Simulation summary

Calculations on a C atom (bonded to 3 H and N; C-N 1.47 Å; one of 4 alike) of intact adsorbed Sn(NMe2)4 on clean Al(111) surface (surface coverage 0.91 nm⁻²) with r²SCAN ΔSCF on r²SCAN+rVV10 geometries (remark: not checked against measurements; partly dissociated, with a bond stretched by over 18%; at best metastable, as a reacted form is lower) yield a core-level C 1s binding-energy shift (relative to C bonded to 3 H and N in gaseous Sn(NMe2)4, after adding the adsorbate-free surface's work function) of -1.52 eV, an initial-state part of the C 1s shift (relative to C bonded to 3 H and N in gaseous Sn(NMe2)4, after adding the adsorbate-free surface's work function) of 0.51 eV and a final-state (screening) part of the C 1s shift (relative to C bonded to 3 H and N in gaseous Sn(NMe2)4, after adding the adsorbate-free surface's work function) of -2.03 eV.